{"compound": "complex of Zr(N(CH₃)₂)3Cl with HN(CH₃)₂ formed in the gas-phase protolysis of Zr(N(CH₃)₂)4 by HCl", "system": "calculated as a singlet", "method": "ωB97X-D3(BJ)", "Zr-N bond length (bond that breaks during the reaction) [Å]": 2.52, "Mayer bond order (MBO) of the Zr–N bond cleaved during the reaction": 0.26, "H-Cl bond length (bond that breaks during the reaction) [Å]": 3.03, "Mayer bond order (MBO) of the H–Cl bond cleaved during the reaction": 0.00, "r(Zr–Cl) for the bond made in the reaction [Å]": 2.45, "Mayer bond order of the Zr–Cl bond formed in the reaction": 0.93}
{"compound": "gas-phase ligand exchange between Zr(N(CH₃)₂)4 and Si₂H₆ yielding ZrH(N(CH₃)₂)3 and CH₃N(CH₃)SiH₂SiH₃", "method": "ωB97X-D3(BJ)", "length of the reacting Zr–N bond in the first reactant [Å]": 2.05, "Mayer bond index for the Zr-N bond that reacts in the first reactant": 0.90, "Hirshfeld charge of Zr in the first reactant [e]": 0.67, "internuclear distance of the reacting Si–H bond in the second reactant [Å]": 1.49, "Mayer's bond order for the reacting silicon-hydrogen bond in the second-listed reactant": 0.95, "Hirshfeld partial charge on Si at the reaction site of the second reactant [e]": 0.2}
{"compound": "protolytic elimination of HCl from Zr(NH₂)₂Cl₂ + NH₃ to form Zr(NH₂)₃Cl in the gas phase", "method": "ωB97X-D3(BJ)", "length of the new zirconium–nitrogen bond in the first reaction product [Å]": 2.03, "MBO(Zr–N) for the new bond in the first product": 1.04, "partial atomic charge (Hirshfeld) on Zr in product 1 [e]": 0.74, "newly formed H–Cl bond distance in product 2 [Å]": 1.28, "H-Cl Mayer BO (bond formed, product 2)": 0.99}
{"compound": "second intermediate in the aqueous cleavage of the Zr-N bond of Zr(OH)3-NHZr(OH)3 (a cluster model of the oxidised surface of a nitride of Zr) by HF2⁻", "system": "3 further explicit waters, etchant at 1 mol/L, a path on which the metal first binds the new group; at this point: with the bond whole and a new group other than water on the metal", "method": "B3LYP-D4/C-PCM", "distance between the central Zr and the leaving N [Å]": 2.253}